With rev-vdW-DF2, we obtain for COH/TiN(100) with mixed N/Ti termination a shortest bond from adsorbate C to surface N of 1.37 Å, a shortest bond from adsorbate C to surface Ti of 2.23 Å, a C-O bond length within the adsorbate of 1.43 Å and a O-H bond length within the adsorbate of 0.97 Å.